* tetragonal GaLiRh4Ge2 in P4/mmm, no. 123: DFT (r2SCAN) mass density 9.943 g cm⁻³, average distance from each atom to its closest neighbor 2.574 Å, length of lattice vector a 4.219 Å, lattice parameter c 5.945 Å, average Rh-site bond length (8 nearest neighbors) 2.580 Å